Computed values

HSE06 predicts that a Si–C defect pair (Si_{C}–C_{Si}) in 4H-SiC (4H polytype, charge +1, spin 1/2, on the hexagonal site of C and the quasi-cubic site of Si, about Cs symmetry, nucleus: Si with 1 C at 1.84 Å and 3 Si at 2.21 to 2.27 Å, part of the defect and with the most spin) (remark: the isotropic part lacks core polarization) has a ²⁹Si a_iso of -14.0 MHz and an anisotropic ²⁹Si hyperfine constant b (A∥ = a + 2b) of -44.8 MHz.